According to r²SCAN+rVV10, V2CS2 [R-3m, no. 166] has an unscreened intraband plasma energy of 3.22 eV, a minimum unscreened plasma energy over polarizations of 1.29 eV, a lowest volume plasmon energy E_p of 8.28 eV, a solar absorptance α_s (opaque) of 54 %, a daylight transmittance of a 10 nm film of 26 % and a spectral extent of optical hyperbolicity of 0.14 eV.

At the r²SCAN+U shifted to the HSE06 gap level, TlNiCo3O8 [C2/m, no. 12] shows a principal refractive index at 589 nm (5° from a) of 3.03, a n (λ = 589 nm, E nearly ⊥ ab) of 3.04 and a refractive index n_b at 589 nm of 3.52.

According to HSE06 hybrid DFT, Ba2La3Cr3Ti2O15 [Cmmm, no. 65] has a computed minimum direct energy gap of 2.90 eV.

At the r²SCAN+U level, MgIn2VF6 [Fm-3m] shows a N_V (300 K) of 4.4e+21 per cm³, a splitting between the top valence band and the next same-spin band of 0.00 eV and an absolute energy difference between the majority- and minority-spin VBMs of 1.36 eV.